DFT results

Crystal, Symmetry, System, Theory, Theoretical bandgap energy [eV]
BaLaPd6Au4 intermetallic, Immm, -, HSE, 0.0
tungsten arsenide WAs2, C2/m, under uniaxial strain of +2% in the [010] direction, GGA-PBEsol, 0.0